yavapaiite-type SrGeP2O8 (C2/m), +0.5% uniaxial strain along [010] / GGA-PBEsol (remark: without LO-TO splitting) / highest Γ-point phonon frequency 1178 cm^-1
SnGeSi (C2/m), -1.6% biaxial strain in the (100) plane / r²SCAN (remark: without LO-TO splitting) / highest Γ-point phonon frequency 449 cm^-1